* alpha-cesium molybdate: r2SCAN+U bulk modulus 22 GPa
* GaAlN₂ [Pna2₁, orthorhombic]: r²SCAN shear modulus 123 GPa, Young's modulus 307 GPa